{"compound": "HfZrMoCo", "space_group": "P4mm", "method": "MS-B86bl", "volume [A^3/atom]": 17}
{"compound": "wolframite TaInO4", "space_group": "P2/c, No. 13", "method": "MS0", "computed bandgap energy [eV]": 4.1}
{"compound": "CdSb2PbO6", "space_group": "R3, No. 146", "method": "HSE06", "formation energy [eV/atom]": -1.0}
{"compound": "Zn3PbSeTe3", "space_group": "Pmm2, No. 25", "method": "DD-r2SCANH", "computed bandgap energy [eV]": 1.6}
{"compound": "CoZrSi2", "space_group": "R-3m, No. 166", "method": "r2SCAN", "volume [A^3/atom]": 14}
{"compound": "ZnAgIn", "space_group": "P-6m2, No. 187", "method": "r2SCAN", "remark": "without LO-TO splitting", "top zone-centre optical mode [cm⁻¹]": 169}
{"compound": "MgB2GeN4", "space_group": "I-42m, No. 121", "system": "uniaxially strained by -1.2% along [100]", "method": "G0W0+BSE", "n_BSE(589 nm)": 2.288}
{"compound": "HfZrW2Ge2", "space_group": "I4mm", "method": "HSE06", "lowest optical phonon frequency at Γ (imaginary shown as negative) [cm⁻¹]": 104.0}
{"compound": "InKS2", "space_group": "I-4m2, No. 119", "method": "PBEsol", "elastic Debye temperature θ_D [K]": 233.3}
{"compound": "MoV2TaO6", "space_group": "R3, No. 146", "system": "under 2.5 GPa pressure", "method": "SevenNet-l3i5 (machine-learned potential)", "lowest optical phonon frequency at Γ (imaginary shown as negative) [cm⁻¹]": 136.9}
{"compound": "Co2LuGdSi2", "space_group": "Imma, No. 74", "method": "MACE-MPA-0 (machine-learned potential)", "formation energy [eV/atom]": -0.7}
{"compound": "Pt2S3Se", "space_group": "Pm", "system": "on the lattice of Sn2S3Se", "method": "HSE06", "computed bandgap energy [eV]": 1.6}